DFT results

Compound & Space group & Case & Method & Remark & Electron affinity (EA) [eV] & lab value \\
\hline
LiH & Fm-3m & (110) surface, 12.6 Å film & PBE+D4 & - & 1.22 & - \\
PbSe & - & slab cut parallel to the (110) plane, thickness of about 9 Å, with substitution of the outermost Pb by Ge & HSE06@PBE & - & 4.41 & - \\
AgCuF$_4$ & P2$_1$/c & atomically thin sheet, 2L & PBE+D3(BJ) & - & 6.88 & - \\
cadmoselite (CdSe) & - & (10-10) facet, 11.2-Å-thick slab & GGA-PBEsol & - & 4.54 & CdSe (wurtzite, P63mc): electron affinity = 4.95 eV (300 K) \\
BiSb$_3$Te$_6$ & Pm & atomically thin sheet, thickness 1 layer & PBE+D3(BJ) & - & 4.22 & - \\
BiSb$_3$S$_3$Te$_3$ & - & point defect Se$_\text{Te}$ (site 1 of 3) in a sheet, sublattice concentration 1/6 & PBEsol+D3 & doubtful & 4.31 & - \\
InS & P6$_3$/mmc & atomically thin sheet, 3L & PBE+D3(BJ) & - & 4.77 & - \\
InAlAsP & P3m1 & (11-20) surface, 4.1 Å film & GGA-PBE & - & 3.61 & - \\